First-principles data

Formula, Space group, Theory, Result
Al1 Ga1 Sr3, Pmmn, r2SCAN meta-GGA, Ga 4s orbital occupancy per atom 1.3; mean energy of the filled gallium 4s states measured from the Fermi level -6.05 eV; Ga 4p orbital occupancy per atom 3.1; mean energy of the filled gallium 4p states measured from the Fermi level -1.65 eV; Al 3p orbital occupancy per atom 2.9; mean energy of the filled aluminum 3p states measured from the Fermi level -1.65 eV
monoclinic ZrO₂, P2₁/c, r2SCAN meta-GGA, m_e* (DOS) 2.9 m_e; effective density of states in the conduction band at 300 K 1.2e+20 per cm³; energy separation between the two lowest conduction bands 0.26 eV; m_h* 2.5 m_e; density-of-states mass m_d* for holes 4.0 m_e; effective valence band density of states (300 K) 2e+20 per cm³
B2 Fe2 Zr1, I4/mmm, r2SCAN meta-GGA, volume scaling exponent of the magnetic moment 1.19; incompressibility K 221 GPa
Au1 Ca1 In4, Cmcm, r2SCAN meta-GGA, electronic density of states at the Fermi level N(E_F) 0.25 per eV per atom
La4 Mg1, I4/m, r2SCAN meta-GGA, absolute value of eQV_zz/h at the magnesium nucleus 0.289 MHz; maximum magnesium nuclear quadrupole resonance (NQR) frequency 0.087 MHz
Hf3ZrN, Pm-3m, r2SCAN meta-GGA, unscreened plasma frequency 4.30 eV; root-mean-square Fermi velocity 3.99 ×10⁵ m/s; ρλ 11.3 ×10⁻¹⁶ Ω m²
As1 Nb1 O5, Pnma, r2SCAN meta-GGA, formation energy per atom -2.1 eV/atom
Co1 Mg1 O4 Pd1, Imma, r²SCAN+U, G 53.0 GPa; tensile modulus 143 GPa; Poisson ratio 0.35; mass density 5.43 g/cm³; incompressibility K 160 GPa; universal anisotropy factor A_U 0.75
Ba2 F1 H3, Pmc2₁, r2SCAN meta-GGA, calculated E_g^dir 4.17 eV
In1 Li2 Mg1, Fm3̄m, r2SCAN meta-GGA, G 24.4 GPa; tensile modulus 58.8 GPa; Poisson ratio 0.21; mass density 3.42 g/cm³; incompressibility K 33.3 GPa; universal anisotropy factor A_U 3.7
Na2LiTiCl6, P1, r²SCAN+U, m_e* at 12° from the (100) plane normal 9.0 m_e; electron effective mass m_e* at 24° to [111̄] 21 m_e; conduction-band effective mass at 8° from the c axis 33 m_e
orthorhombic Tl₂Ba₂CuO₆, Cmce, r²SCAN+U, magnetization M 0.0 Bohr magnetons per atom
In1 S1 Se1 Y1, P6̄m2, r²SCAN+rVV10, Y 4d orbital occupancy per atom 1.8; In 5s orbital occupancy per atom 1.8; barycentre of the filled part of the In 5s band referenced to the valence band edge E_v -3.55 eV; In 5p orbital occupancy per atom 1.0; Se 4p orbital occupancy per atom 4.6; barycentre of the filled part of the Se 4p band referenced to the valence band edge E_v -2.92 eV
Rh4 Sr3 Zn2, C2/m, r2SCAN meta-GGA, V/N 22 Å^3/atom
O12 Ru2 Sm5, C2/m, r2SCAN meta-GGA, m_e* (DOS) 10 m_e; effective density of states in the conduction band at 300 K 8.2e+20 per cm³; separation between the lowest conduction band and the next one of the same spin 0.03 eV; m_h* 3.5 m_e; density-of-states mass m_d* for holes 9.8 m_e; effective valence band density of states (300 K) 7.7e+20 per cm³
Al3 Sr2 Zn1, Cm, r2SCAN meta-GGA, principal component of the electric field gradient at the zinc site 2.31 ×10²¹ V/m²; Zn-site field-gradient asymmetry parameter 0.26; absolute value of eQV_zz/h at the zinc nucleus 6.83 MHz; maximum zinc nuclear quadrupole resonance (NQR) frequency 2.02 MHz
O9 Os2 Sr3, R3̄m, r2SCAN meta-GGA, formation energy per atom -2.1 eV/atom
Ga1 In6 Mg10, P3̄1m, r2SCAN meta-GGA, In 5s PDOS at E_F (states/eV/In atom) 0.092; In 5p PDOS at E_F (states/eV/In atom) 0.67; Ga 4s PDOS at E_F (states/eV/Ga atom) 0.089; Ga 4p PDOS at E_F (states/eV/Ga atom) 0.59
Br6 Er1 Na3, C2, r²SCAN+rVV10, CBM effective mass 1.60 m_e
Ge1 Mn4 Se8, F4̄3m, r²SCAN + spin-orbit coupling, orbital moment of Mn for a-axis magnetisation 0.021 Bohr magnetons
Ga5 Rh1 Sc3, Amm2, r2SCAN meta-GGA, Sc 3d PDOS at E_F (states/eV/Sc atom) 0.56; Rh 4d PDOS at E_F (states/eV/Rh atom) 0.39; Ga 4s PDOS at E_F (states/eV/Ga atom) 0.018; Ga 4p PDOS at E_F (states/eV/Ga atom) 0.18
Ge1 Ni1 O6 Y2, P2₁/c, r²SCAN+U, elastic stiffness C46 -1.2 GPa
KLiInCl3, P21/m, r²SCAN+rVV10, barycentre of the filled part of the Cl 3p band referenced to the valence band edge E_v -2.54 eV
Ag2 Au1 Mg4, R3̄m, r2SCAN meta-GGA, spectral extent of optical hyperbolicity 0.00 eV; average interband ε₂ between 800 and 2500 nm 49